First-principles data

With r2SCAN, we obtain for tetragonal Cd₃S₂Se [P-4m2, No. 115] a calculated band-gap energy of 1.27 eV.
With LDA, we obtain for tetragonal Ru₄NiPd₃Si₄ [I-42m, No. 121] a total magnetic moment per atom of 0.00 μB per atom.
Calculations on tetragonal Sr₂CaSbBr₂Cl [P4/mmm, No. 123] with r2SCAN+D4 yield an atomic volume of 35.0 Å³/atom.
With r2SCAN, we obtain for orthorhombic Li₃Sc₃Ag₃Al₂Ga [Imm2, No. 44] (-0.5% isotropic strain within the (001) plane) a longest Ga bond length in the first coordination shell of 2.812 Å and a strain perpendicular to the (001) plane of 0.548 %.
With r2SCAN, we obtain for Li4Ge4As3P [R3m] a formation energy of -0.35 eV/atom.
With PBEsol, we obtain for trigonal GaAl₃N₄ [P3m1, No. 156] (under 5 GPa) (remark: without LO-TO splitting) an ω_max(Γ) of 827 cm-1.
Calculations on cubic copper(I) tetrathiophosphate [P-43m, No. 215] (at the lattice parameters of Cu₃PSe₄) with vdW-DF3-opt1 yield a density of states within about 0.2 eV of the Fermi energy of 0.363 states/eV per atom.
Calculations on orthorhombic NbW₂Si₆ [C222, No. 21] with PET-OMat-S (machine-learned potential) yield an atomic volume of 14.0 Å³/atom.
With r2SCAN, we obtain for tetragonal Ta₄WRu₃ [I4/mmm, No. 139] a unit cell dimension a of 4.491 Å, a lattice constant c of 12.66 Å, a theoretical density of 15.75 g/cm^3 and a ⟨dNN⟩ of 2.727 Å.
Calculations on orthorhombic Ga₃AlNAs₃ [Pmm2, No. 25] with rev-vdW-DF2 yield an atomic volume of 19.9 Å³/atom.
With DD-PBE0+SOC, we obtain for orthorhombic CaPbHf₂O₆ [Imm2, No. 44] a calculated band-gap energy of 4.43 eV.
Calculations on triclinic Zn₄Al₃GaAs₄O₄ [P1, No. 1] with r2SCAN yield a formation energy of -1.08 eV/atom.
With MACE-MPA-0 (machine-learned potential), we obtain for tetragonal BeCuAgGeSe₄ [I-4, No. 82] a formation energy of -0.33 eV/atom.
With HSE06, we obtain for trigonal LaAgCdSb₂ [P3m1, No. 156] (under 1 GPa) a ΔV/V0 of -1.739 %.
Calculations on InTe [Immm] with PBEsol yield a maximum zone-centre phonon frequency ω_max of the modelled cell of 161.2 cm-1.
With LDA, we obtain for tetragonal CaSnS₂ [P4/mmm, No. 123] (at the lattice parameters of CaSnSe₂) (remark: without LO-TO splitting) an ω_max(Γ) of 182 cm-1.